First-principles data

At the r²SCAN+rVV10 level, the neutral point defect V_W in silver tungsten sulfide Ag2W5S12 in P2 shows a vacancy-induced change in total magnetic moment of 0.00 μB.
According to r2SCAN meta-GGA, a (001) slab of magnesium platinum germanide Mg2Pt4Ge in P4/mmm has a specific surface energy of 1.1 J/m2.
According to r²SCAN+U, the sodium dysprosium copper oxide NaDyCu6O8 in Pm-3 has a mean atomic volume of 11 A^3/atom.
According to r2SCAN meta-GGA, the yttrium bismuth nitride Y2BiN in P4/nmm has a theoretical energy gap of 0.0 eV.
At the r2SCAN meta-GGA level, Hf2Al in P63/mmc shows a magnetic moment per atom of 0.0 Bohr magnetons per atom.
At the r2SCAN meta-GGA level, the magnesium copper silicide Mg6Cu16Si7 in Fm-3m shows a bulk elastic modulus of 123 GPa.
According to HSE06 hybrid DFT, Gd7HfV7SiO32 in Cm has a ΔE_f of -3.1 eV per atom.
According to r²SCAN+U+rVV10, the copper tantalum oxide CuTaO4 in Imma has a ΔE_f of -2.0 eV per atom.
At the r²SCAN+rVV10 level, the niobium mercury gallium carbide Nb6Hg2Ga2C3 in P-3m1 shows a magnetic moment per atom of 0.0 Bohr magnetons per atom.
According to r2SCAN meta-GGA, a (11-1) slab of V-Ni compound VNi5 in P2/m has a specific surface energy of 2.2 J/m2.
According to r²SCAN+rVV10, CH3NH3TlGe2Cl5F in P1 has a ΔE_f of -0.9 eV per atom.
According to r2SCAN meta-GGA, the scandium zirconium sulfide ScZr2S in P4_2/n has a shear modulus of 60 GPa and a modulus of elasticity in tension of 153 GPa.
According to optB86b-vdW, LaY2O3(OH)Se in R-3m has a mean atomic volume of 16 A^3/atom.
According to r2SCAN meta-GGA, a (-221) slab of MgMo9Zn7Al18Ge in P1 has a specific surface energy of 1.7 J/m2.
At the HSEsol level, Ba3Ge4Te in I4/mcm shows a mean atomic volume of 32 A^3/atom.
At the r²SCAN+rVV10 level, CsBiO3 in C2/m (no spin) shows a density of 6.10 g/cm³ and a cohesive energy of 3.53 eV per atom.
At the r²SCAN+rVV10 level, a (012) slab of CsHg2AuSi2Te6 in P2/c shows a specific surface energy of 0.2 J/m2.
At the r2SCAN meta-GGA level, a (131) slab of Mg6SeS5 in C2/m shows an ionization potential of 5.7 eV.
According to r²SCAN+rVV10, Bi16Te23 in C2/m has a mean atomic volume of 44 A^3/atom.
According to r²SCAN+rVV10, the (102) surface of AgBe2AlTe4 in I-42m has a specific surface energy of 0.5 J/m2.
In the lab, Cu2Se (fluorite, Fm-3m) shows a band gap of 1.2 eV (300 K, direct, uncertain). At the HSE06 hybrid DFT level, Cu2Se in P-1 shows a theoretical smallest valence-to-conduction band separation at the same k-point of 0.89 eV.
At the r²SCANh level, Ag15ZnSiP15N32 in I-4 shows a ΔE_f of -0.2 eV per atom.
At the r2SCAN meta-GGA level, GdSc3S6 in P63/m shows a bulk elastic modulus of 74 GPa.
At the r²SCAN+rVV10 level, a (001) slab of CuGaCOCl4 in P-1 shows a specific surface energy of 0.1 J/m2.
According to r2SCAN meta-GGA, a (001) slab of yttrium tantalum nitride YTa3N6 in P2_1/m (remark: may be polar) has a specific surface energy of 1.4 J/m2.
According to r2SCAN meta-GGA, Sr3(AsO4)2 in R-3m has a bulk elastic modulus of 92 GPa.
At the r2SCAN meta-GGA level, the Ca-Mg-Rh compound Ca3Mg8Rh4 in Fm-3m shows a density of 4.05 g/cm³, an energy above the convex hull of competing phases of 28 meV atom⁻¹, a cohesive energy of 3.15 eV per atom and a density of states at the Fermi energy of 0.35 per eV per atom.
According to r2SCAN meta-GGA, the neutral point defect V_Cu in zirconium copper sulfide Zr3CuS in Cmcm (in the copper-rich limit) has an E_form of 1.2 eV.
At the r2SCAN meta-GGA level, Zr8Pb5C6 in R3m shows a density of 8.73 g/cm³, an energy above the convex hull of competing phases of 15 meV atom⁻¹, a cohesive energy of 6.30 eV per atom and a density of states at the Fermi energy of 0.30 per eV per atom.
At the r2SCAN meta-GGA level, La2ZnO4 in P42/ncm shows a magnetic moment per atom of 0.0 Bohr magnetons per atom.
At the r2SCAN meta-GGA level, Co8Pt16BP3 in P4/mmm shows a shear modulus of 82 GPa and a modulus of elasticity in tension of 218 GPa.
According to a calculation of effective masses (r²SCAN on HSE06's structure, without spin-orbit coupling), BeGaSiN3 in Cc has a separation ΔE between the top valence band and the next lower band at the hole band edge of 0.01 eV.